hexagonal ZrReS$_{2}$Te$_{2}$ (space group P-6m2, No. 187) by PBE -> density of states within about 0.2 eV of the Fermi level 0.904 states/eV per atom, largest spin moment on one atom 0.000 μB